Simulation summary

Calculations on cubic Ta-W-Ru compound Ta2WRu (331) (#225) with r2SCAN yield an E_vac − EF of 4.38 eV.
With HSE06, we obtain for trigonal Be2NOF5 (#143) a calculated Eg of 4.35 eV.